Crystal & Symmetry & Theory & Average of the 10 shortest interatomic distances from the Cu site [Å] \\
\hline
Pd₂Au₃Cu₂Si₃ & P2/m & PBEsol & 2.645 \\